Calculated properties

Calculations on a Zn atom (bonded to 4 O; to 5 O without the defect; 3.75 Å from the defect) at interstitial H (charge -1; as a hydroxyl; nearest metals Zn at 2.4 Å, In at 2.6 Å, In at 2.8 Å, In at 2.9 Å and In at 3.1 Å) in a-In–Ga–Zn–O with cation ratio In:Ga:Zn = 5:1:6 with r2SCAN (remark: such values missed their lab check; a learned potential made the glass; metals trap two of the electrons, and in HSE06 such forms are almost never as stable as charge +1; includes a lasting rearrangement of the glass) yield a C_Q(⁶⁷Zn) of 22.8 MHz and a quadrupolar asymmetry of 0.59.
With r2SCAN, we obtain for a substitutional lead atom (PbIr) in Ir (Fm$\bar{3}$m) a relaxation volume V$_{rel}$ calculated with a supercell of 216 lattice sites of 7.8 Å³, a minimum interatomic distance between the defect atom and Ir of 2.79 Å and a Bader charge on the Pb point-defect atom of 0.83 e.
Calculations on the reaction Sc(OH)$_2$(g) + e⁻ → Sc(OH)⁻(g) + OH(g) with r²SCAN-D4//ωB97X-D3(BJ) (remark: not checked against measurements) yield a thermochemical reaction threshold ΔE(0 K) of 4.68 eV.
Calculations on a freestanding 3.03-nm-thick (110)-oriented thin film of Cu (Fm$\bar{3}$m) (d = 24 ML, current parallel to [001], T = 300 K) with r2SCAN (remark: not checked against measurements) yield a ballistic conductance per unit width at E − E$_F$ = -0.2 eV of 33.7 G₀/nm, a ballistic conductance per unit width at E − E$_F$ = -0.1 eV of 34.8 G₀/nm, a ballistic conductance per unit width at E − E$_F$ = +0.1 eV of 37.3 G₀/nm and a ballistic conductance per unit width at E − E$_F$ = +0.2 eV of 38.3 G₀/nm.
Calculations on an N atom (bonded to H and 2 C, and to Hf of the surface; donating an H bond to O) of intact adsorbed HNMe2 on hydroxylated ($\bar{1}$11) surface of monoclinic HfO$_2$ with 2.3 terminal and 2.3 bridging OH groups per nm² (adsorbate coverage of 0.76 per nm²) with HSE06 ΔSCF on r²SCAN+rVV10 geometries (remark: not checked against measurements) yield a core-level N 1s binding-energy shift (relative to N bonded to H and 2 C in gaseous HNMe2) of -0.22 eV.
Calculations on the reaction O-H* + Mo(cht)(CO)3 → O-Mo(CO)3(cht·H)* (Mo(cht)(CO)3 = tricarbonyl(cycloheptatriene)molybdenum) at a full inhibitor layer of (dimethylamino)trimethylsilane (bound by SiMe3(NMe2) + H* → SiC3H9* + C2H7N; 2.8 per nm²) on amorphous SiO2 with 4.1 OH per nm² (1.45 nm² cell) with rev-vdW-DF2//r²SCAN+rVV10 (remark: not checked against measurements; from a constrained structure, not a true saddle; one patch of a glass that a learned potential made; the slab has a lower form; the true top may be higher) yield a ΔE$_{TS}$ (vs. separated reactants) of 1.81 eV, a transition-state energy relative to the adsorbed state of 2.34 eV and a ΔE$_{TS}$, inhibited minus uninhibited surface, each at its best site of 1.76 eV.
With r2SCAN, we obtain for the Ru-N pair (Ru on Al's site and interstitial N) in Al (Fm-3m) (108-site supercell, 3.45 Å apart, sharing 2 host neighbours, N beside 4 Al) (remark: not checked against measurements; may not be converged with the k-mesh) an E$_{bind}$ (> 0 attractive, < 0 repulsive) of -0.016 eV.
With ωB97M-V/C-PCM//B3LYP-D4, we obtain for the breaking of the Si-O bond in Si(OH)$_3$-OB(OH)$_3$⁻ (a model cluster for borosilicate glass) by OH⁻ in aqueous solution (3 additional explicit H₂O, etchant at 1 mol L⁻¹, associative reaction path) (remark: this method missed its lab check; continuum solvation is poor at so high a charge) a Gibbs energy of activation at 25 °C taken as the largest increase from the reactants or any preceding minimum of 58.4 kJ/mol and a common logarithm of the transition-state theory (TST) rate per bond per second in 1 molar etchant at 25 °C of 2.6.
With ωB97M-V//ωB97X-D3(BJ), we obtain for the gas-phase dissociation AlMe(OiPr)⁺ → Al(OiPr)⁺ + CH3 (remark: not checked against measurements) a 0 K dissociation energy of 3.78 eV.
Calculations on the reaction O-H* + Ta(NMe2)5 → O-Ta(NMe2)4* + HNMe2 (first ligand exchange) on hydroxylated α-Al$_2$O$_3$(0001) with 15.3 bridging OH/nm² (1.37 nm² surface cell) with ωB97M-V//r²SCAN+rVV10 (remark: not checked against measurements; includes a rearrangement after desorption; other bonds change too) yield a product desorption energy of -0.47 eV.
Calculations on the gas-phase dissociation Pt(CO)2(NCMe)⁺ → Pt(CO)(NCMe) + CO⁺ (NCMe: acetonitrile) with ωB97M-V//ωB97X-D3(BJ) (remark: not checked against measurements) yield a 0 K dissociation energy of 7.73 eV.
With HISS, we obtain for an O DB with two Hf back bonds near the amorphous HfO$_2$/monolayer WSe$_2$ interface (1.5 Å into the amorphous HfO2 from interface 1, total charge 0, reaction: O-H + H′2 → O-H′ + HH′) (remark: one path at one site in one model; not checked against measurements) a forward activation energy of 2.07 eV, a reverse reaction barrier of 1.99 eV and a reaction energy of 0.08 eV.
Calculations on Ni$_2$Ga (P6$_3$/mmc) (cell and coordinates from the r²SCAN meta-GGA) with r²SCAN+SOC + Boltzmann transport with a constant mean free path (remark: the same calculation in r2SCAN missed its lab check; the lattice has imaginary phonons at 295 K in one or more functionals; so anisotropic that a polycrystal's value can lie far from the mean) yield an apparent carrier concentration from the magnitude of the mean Hall coefficient at 295 K of 19.5 ×10²² cm⁻³ and a Hall mobility μ$_H$ at 295 K per nanometer of mean free path of 0.272 cm² V⁻¹ s⁻¹.
With scalar-relativistic ωB97M-V, we obtain for the Be + Cd system (two neutral atoms in free space) (lowest electronic state found, unrestricted calculation) (remark: unlike r2SCAN's) a net number of unpaired electrons at 1.6 Å of 0.00 and a net number of unpaired electrons at 1.8 Å of 0.00.
With ωB97M-V//r²SCAN+rVV10, we obtain for the etch step (*Si)2(*SiH)SiCl + HCl(g) → (*Si)(*SiH)SiCl2 + *SiH (HCl breaking the Si-Si back bond) on Si(100)-(2×1), with one H on each dimer atom (1.18 nm² cell) (remark: not checked against measurements) an adsorption energy before reaction (negative if bound) of -0.19 eV.
With LDA on PBEsol geometries, we obtain for randomly distributed substitutional N on C sites in TiC (Fm$\bar{3}$m) (concentration 12% on the carbon sublattice, 5.8 per 100 sites overall) a DOS at E$_F$ of 0.20 states/(eV atom).